DD-PBE0 gives O interstitial in an amorphous Ga-Zn mixed oxide (Ga:Zn = 1:5 by moles of metal) (at a site where it rests at charge 0 as a peroxide ion, with O bonded to Zn at 2.02 Å, Zn at 2.03 Å, Zn at 2.10 Å, and O bonded to Zn at 1.96 Å, Zn at 2.16 Å) (remark: a learned potential made the glass; not checked against measurements, and a related check on crystals missed; one site in one model; a lower form exists; includes a lasting rearrangement of the glass) a transition level below conduction band (0/-2) of 1.48 eV and a transition level above valence band (0/-2) of 2.06 eV.

HSE06 on r²SCAN geometries predicts that interstitial Ge at the perfect screw dislocation in Ge [Fd-3m] (Burgers vector 1/2⟨110⟩, line along ⟨110⟩, core structure: glide set, reconstructed with a double period, one defect per 16.1 Å of line) (remark: the same calculation in r2SCAN missed its lab check in Si; an electronic state is unsure; the clean core has a lower form) has a binding energy to the dislocation (positive if they attract, Fermi level 0.17 eV above the valence band) of 2.16 eV and a binding energy to the dislocation (positive if they attract, Fermi level 0.42 eV above the valence band) of 2.49 eV.

rev-vdW-DF2 predicts that SiI2CH3 on Si-terminated HfSi(210) (b < c < a setting) has a shortest bond from adsorbate Si to surface Hf of 2.64 Å, a shortest bond from adsorbate I to surface Hf of 2.94 Å, a C-H bond length within the adsorbate of 1.10 Å, a C-Si bond length within the adsorbate of 1.90 Å and a longest Si-I bond length within the adsorbate of 2.75 Å.

CCSD(T)//ωB97X-D3(BJ) gives the gas-phase ion-pair formation e⁻ + AlMe2(CH2Ph) → AlMe2⁺ + CH2Ph⁻ + e⁻ (remark: not checked against measurements) a thermochemical threshold energy at 0 K of 8.36 eV.

PBE0-D3(BJ) on r²SCAN+rVV10 geometries predicts that the reaction Si-C + CH3OH → Si-OCH3 + H-C of one molecule with one Si-C bond in hydrogenated amorphous silicon carbide (SiC:H) with 42% H (modelled as Si40C44H60) (at one 1.88 Å bond picked as typical, with the attacked Si bonded to 3 C and 1 Si, and the leaving C to 2 H and 2 Si at angles of 101°, 113° and 116° to the bond) (remark: the glass is a bond-switching model) has a calculated gap of the cell at Γ (before the molecule comes) of 4.57 eV, a calculated gap of the cell at Γ (with the molecule beside it, before it reacts) of 4.54 eV, a calculated gap of the cell at Γ (at the transition state) of 4.59 eV and a calculated gap of the cell at Γ (in the product) of 4.56 eV.

r²SCAN ΔSCF on r²SCAN+rVV10 geometries predicts that an F atom (in F3S, which has no bond to the surface; bonded to S; F-S 1.68 Å) of reacted SF6 (split into F3S (with no bond to the surface) and 3 × F (on Al)) on clean Al(111) (coverage 0.91 per nm²) (remark: its lab check passed, but had no case like this; other products may be lower; a charge-transfer final state, so the main line may lie higher) has a core-level F 1s binding energy (from the Fermi level, calibrated to one measured line) of 684.05 eV.

HSE06 on r²SCAN geometries gives an O atom (neighbours Zn at 1.98 Å (which has 4 O), In at 2.11 Å (6 O), In at 2.14 Å (3 O); 3.4 Å from the defect) at an O vacancy holding one H (charge 0; as H on metal; the missing O was bonded to 2 In and 1 Ga; nearest metals Ga at 1.6 Å, In at 1.7 Å, Ga at 3.3 Å, In at 3.4 Å and Zn at 3.5 Å) in amorphous oxide with a metal composition of In:Ga:Zn = 2:1:2 (remark: not checked against measurements; a learned potential made the glass; it may ionize in a larger cell; this form is never the stable one in HSE06) an isotropic ¹⁷O hyperfine coupling of -40.9 MHz, a principal ¹⁷O hyperfine value (smallest in size) of -27.1 MHz, a principal ¹⁷O hyperfine value (middle in size) of -27.6 MHz and a principal ¹⁷O hyperfine value (largest in size) of -68.1 MHz.

rev-vdW-DF2 gives adsorbed TaCl5 on Al-terminated Al3Ta(110) carrying 4.3 pre-adsorbed I per nm² (1.4 nm² cell) (remark: this method missed its lab check on clean surfaces; it binds differently on the clean surface) a change in adsorption energy from the clean surface (positive if weaker) of 1.55 eV.